First-principles data

compound, space group, system, theory, remark, result, expt.
ThCo2, Fd-3m, -, r²SCAN, -, DOS near EF (about ±0.2 eV) 1.157 states/eV per atom; VRH shear modulus G 37.53 GPa; isotropic Young's modulus in the Voigt–Reuss–Hill (VRH) scheme 104.2 GPa; elastic modulus C11 194.8 GPa; elastic modulus C12 135.2 GPa; elastic modulus C44 43.84 GPa, -
Fe2PdPt, #123, -, optB86b-vdW, -, DOS near EF (about ±0.2 eV) 0.640 states/eV per atom; mean carrier speed at the Fermi energy 4.134 10⁵ m/s; electron spin polarization in an energy window around EF -50.68 %; maximum local spin moment 2.851 μ_B, -
GePb, #194, -, GGA-PBE, -, DOS near EF (about ±0.2 eV) 0.505 states/eV per atom; mean carrier speed at the Fermi energy 10.81 10⁵ m/s, -
FeLiO2, #186, "under biaxial strain of +1.5% in the (0001) plane, other dimensions fixed", GGA-PBE, not the ground state; doubtful, DOS near EF (about ±0.2 eV) 0.519 states/eV per atom, -
GeNi, #198, -, GGA-PBEsol, -, DOS near EF (about ±0.2 eV) 0.386 states/eV per atom, -
Sr2CdOsO6, Fm-3m, -, AM05, -, DOS near EF (about ±0.2 eV) 0.409 states/eV per atom; electron spin polarization in an energy window around EF 86.43 %; maximum local spin moment 1.160 μ_B, -
GeMgNi4, #187, -, LAK, -, DOS near EF (about ±0.2 eV) 0.623 states/eV per atom, -
CuFInN, #160, -, TPSS, -, DOS near EF (about ±0.2 eV) 0.232 states/eV per atom; mean carrier speed at the Fermi energy 1.941 10⁵ m/s, -
FeMn, #123, -, LDA (VWN), doubtful, DOS near EF (about ±0.2 eV) 1.512 states/eV per atom; mean carrier speed at the Fermi energy 3.252 10⁵ m/s, -
Ge2NiPt, #11, +1.5% (001) biaxial strain, PW91, -, DOS near EF (about ±0.2 eV) 0.333 states/eV per atom, -
CuInO2, #99, -, PBEsol+D3, -, DOS near EF (about ±0.2 eV) 0.360 states/eV per atom; mean carrier speed at the Fermi energy 4.975 10⁵ m/s, -
BaCuGaP2, #119, -, WC, doubtful, DOS near EF (about ±0.2 eV) 0.113 states/eV per atom, -
SnGeC3, Cm, -, vdW-DF-cx, -, DOS near EF (about ±0.2 eV) 0.051 states/eV per atom, -
Ni, -, -, WC+SOC, -, DOS near EF (about ±0.2 eV) 1.708 states/eV per atom; mean carrier speed at the Fermi energy 2.769 10⁵ m/s; maximum local spin moment 0.663 μ_B, "ordered moment = 0.6 μB (fcc, for Ni, 0 K, neutron diffraction)"
CsGaOS, #25, lattice fixed to that of CsGaOSe, GGA-PBE, -, DOS near EF (about ±0.2 eV) 0.087 states/eV per atom, -
AuPd, #166, "under biaxial strain of +2.25% in the (10-10) plane, other dimensions fixed", revPBE, -, DOS near EF (about ±0.2 eV) 0.648 states/eV per atom; mean carrier speed at the Fermi energy 5.127 10⁵ m/s, -
SiSn, #221, -, LDA (VWN), -, DOS near EF (about ±0.2 eV) 0.538 states/eV per atom; mean carrier speed at the Fermi energy 14.27 10⁵ m/s, -
GePd4Si, #187, -, PW91, -, DOS near EF (about ±0.2 eV) 0.470 states/eV per atom, -
C5Si4Ta, #156, -, revTPSS, -, DOS near EF (about ±0.2 eV) 0.262 states/eV per atom, -
SnSi7, P3m1, -, GGA-PBE, -, DOS near EF (about ±0.2 eV) 0.090 states/eV per atom, -
ZrPt2Se6, P-3m1, on the lattice of TiPt2Se6, LDA, -, DOS near EF (about ±0.2 eV) 0.169 states/eV per atom, -
CaMg4Y, #216, -, PBE+U, -, DOS near EF (about ±0.2 eV) 0.713 states/eV per atom, -
BiNbO6Sr2, #123, -, GGA-PBEsol, -, DOS near EF (about ±0.2 eV) 0.122 states/eV per atom, -
KIn2CP, P4mm, -1.5% biaxial strain in the (110) plane, LDA, doubtful: it relaxed to a cell whose proportions differ from the given one's by over 8%, DOS near EF (about ±0.2 eV) 0.239 states/eV per atom; strain energy 2.947 meV per atom; average in-plane stress (tensile positive) -1.352 GPa, -